{"compound": "AgNb", "space_group": "#129", "method": "PBEsol+SOC", "N(E) within ~0.2 eV of EF [states/eV per atom]": 0.755}
{"compound": "tetragonal IrV", "system": "shear strain of +1.8% between the [110] and [001] directions", "method": "DFT (LDA)", "N(E) within ~0.2 eV of EF [states/eV per atom]": 1.104, "avg. Fermi velocity vF [10⁵ m/s]": 4.397}